Simulation summary

PBEsol run on hafnium indium carbide MAX phase finished: density of electronic states g(E) within roughly 0.2 eV on either side of the Fermi level = 0.251 states/eV per atom
HSE06 run on orthorhombic chromium monoboride, +1.5% shear deformation between [001] and [010] finished: density of electronic states g(E) within roughly 0.2 eV on either side of the Fermi level = 0.414 states/eV per atom, average vF = 4.900 10⁵ m/s, strain energy = 1.351 meV per atom, shear stress σs = 3.645 GPa
r2SCAN run on rock-salt indium monophosphide, -0.5% equibiaxial strain in (001) finished: density of electronic states g(E) within roughly 0.2 eV on either side of the Fermi level = 0.502 states/eV per atom, average vF = 7.000 10⁵ m/s, strain energy = 0.603 meV per atom, average in-plane stress (σxx + σyy)/2 (tensile > 0) = -0.927 GPa
GFN1-xTB (tight binding) run on Ge7C (P-43m) finished: density of electronic states g(E) within roughly 0.2 eV on either side of the Fermi level = 0.092 states/eV per atom